Calculated properties

## PdPtSi (palladium platinum silicide) (P4/nmm), periodic 1/1 multilayer
DFT-PBEsol results
bulk modulus B: 204 GPa

## WFePt2 intermetallic (P4/mmm)
DFT-r2SCAN results
bulk modulus B: 253 GPa

## AsHSr (R3m)
DFT-PBEsol results
bulk modulus B: 37 GPa

## ordered Cs0.5Rb0.5CN (Pc), periodic 2/2 multilayer
DFT-PBEsol results
bulk modulus B: 17 GPa

## CoIr2PdSi2Ge2 (Pm), 1 + 1 superlattice
SevenNet-l3i5 (machine-learned potential) results
bulk modulus B: 153 GPa

## ordered ScPtPdZn0.5Cd0.5 (P-4m2), periodic 1/1 multilayer
MACE-MPA-0 (machine-learned potential) results
bulk modulus B: 134 GPa

## ordered RbCuS0.5Se0.5 (Amm2)
PET-MAD-S 1.6 (machine-learned potential) results
bulk modulus B: 18 GPa

## ordered MgAgAs0.5P0.5 (P4/nmm), periodic 2/2 multilayer
PET-OMAD-S (machine-learned potential) results
bulk modulus B: 76 GPa